{"formula": "SnPtO4", "case": "neutral tin vacancy (V(Sn)) in a sheet, cell size N_atoms = 36", "xc": "DFT-HSE06", "remark": "doubtful: two programs disagree under PBEsol", "calculated widest gap near the Fermi level [eV]": 1.303, "net spin moment of the cell [μB]": 4, "largest spin moment on one atom [μB]": 0.462}